First-principles data

r²SCAN+rVV10 gives Sc₂Rb₃Cl₉ in R3̄c a bandgap pressure coefficient αP of -52.1 meV/GPa, a calculated derivative of the band gap with respect to ln V of 1.04 eV, a calculated derivative of the smallest direct gap with respect to ln V of 1.04 eV and an incompressibility K of 20.0 GPa.

r²SCAN+rVV10 predicts that Al₂GaBiS₆ in C2/c has a bandgap pressure coefficient αP of -239 meV/GPa, a calculated derivative of the band gap with respect to ln V of 3.59 eV, a calculated derivative of the smallest direct gap with respect to ln V of 2.96 eV and an incompressibility K of 15.0 GPa.

r²SCAN+rVV10 gives HoTe₂O₅Cl in P1̄ (remark: 4f levels left out) a bandgap pressure coefficient αP of -47.3 meV/GPa, a calculated derivative of the band gap with respect to ln V of 1.56 eV, a calculated derivative of the smallest direct gap with respect to ln V of 1.56 eV and an incompressibility K of 32.9 GPa.

r2SCAN gives NaZnSiO₄H in P2₁2₁2₁ a bandgap pressure coefficient αP of 33.7 meV/GPa, a calculated derivative of the band gap with respect to ln V of -2.46 eV, a calculated derivative of the smallest direct gap with respect to ln V of -2.46 eV and an incompressibility K of 72.8 GPa.

r2SCAN gives NaBa₄CuO₁₀C₂ in I4̄2m a bandgap pressure coefficient αP of 24.3 meV/GPa, a calculated derivative of the band gap with respect to ln V of -1.86 eV, a calculated derivative of the smallest direct gap with respect to ln V of -1.99 eV and an incompressibility K of 76.8 GPa.

r2SCAN gives CdBeSi₂P₄ in I4̄ a bandgap pressure coefficient αP of -20.5 meV/GPa, a calculated derivative of the band gap with respect to ln V of 1.85 eV, a calculated derivative of the smallest direct gap with respect to ln V of 1.60 eV and an incompressibility K of 90.1 GPa.

r²SCAN+rVV10 gives C₁₅H₂₂O₃ in P1 a bandgap pressure coefficient αP of -121 meV/GPa, a calculated derivative of the band gap with respect to ln V of 1.42 eV, a calculated derivative of the smallest direct gap with respect to ln V of 1.49 eV and an incompressibility K of 11.7 GPa.

r2SCAN predicts that La3Zn3Ge2SbO14 in P321 has a bandgap pressure coefficient αP of 12.5 meV/GPa, a calculated derivative of the band gap with respect to ln V of -1.45 eV, a calculated derivative of the smallest direct gap with respect to ln V of -1.03 eV and an incompressibility K of 117 GPa.

r2SCAN gives Ga₂Si₂O₇ in P2₁/c a bandgap pressure coefficient αP of 50.4 meV/GPa, a calculated derivative of the band gap with respect to ln V of -6.10 eV, a calculated derivative of the smallest direct gap with respect to ln V of -5.87 eV and an incompressibility K of 121 GPa.

r²SCAN+rVV10 predicts that ordered Zr₀.₇₅Ti₀.₂₅Se₂ in R3̄m has a bandgap pressure coefficient αP of -103 meV/GPa, a calculated derivative of the band gap with respect to ln V of 2.82 eV, a calculated derivative of the smallest direct gap with respect to ln V of 2.82 eV and an incompressibility K of 27.4 GPa.

r2SCAN predicts that CdZn4Se4S in Imm2 has a bandgap pressure coefficient αP of 58.3 meV/GPa, a calculated derivative of the band gap with respect to ln V of -3.75 eV, a calculated derivative of the smallest direct gap with respect to ln V of -3.75 eV and an incompressibility K of 64.3 GPa.

r2SCAN predicts that Ag₃GeF₉ in C2/c has a bandgap pressure coefficient αP of 13.9 meV/GPa, a calculated derivative of the band gap with respect to ln V of -0.45 eV, a calculated derivative of the smallest direct gap with respect to ln V of -0.38 eV, a d ln μ/d ln V of the magnetic moment μ of -0.19 and an incompressibility K of 32.4 GPa.

r²SCAN+rVV10 predicts that ordered ZnSnAs₁.₅P₀.₅ in C2 has a bandgap pressure coefficient αP of 73.1 meV/GPa, a calculated derivative of the band gap with respect to ln V of -4.95 eV, a calculated derivative of the smallest direct gap with respect to ln V of -4.95 eV and an incompressibility K of 67.6 GPa.

r2SCAN gives Cu2MgO4 in I41/a a bandgap pressure coefficient αP of 9.0 meV/GPa, a calculated derivative of the band gap with respect to ln V of -1.30 eV, a calculated derivative of the smallest direct gap with respect to ln V of -1.95 eV and an incompressibility K of 144 GPa.

r²SCAN+U predicts that Sc₄Mn₃LaO₁₂ in Im3̄ has a bandgap pressure coefficient αP of 19.3 meV/GPa, a calculated derivative of the band gap with respect to ln V of -3.64 eV, a calculated derivative of the smallest direct gap with respect to ln V of -3.64 eV, a d ln μ/d ln V of the magnetic moment μ of 0.28 and an incompressibility K of 189 GPa.

r2SCAN gives IrSe₂F in C2/m a bandgap pressure coefficient αP of 1.1 meV/GPa, a calculated derivative of the band gap with respect to ln V of -0.09 eV, a calculated derivative of the smallest direct gap with respect to ln V of 1.46 eV and an incompressibility K of 78.3 GPa.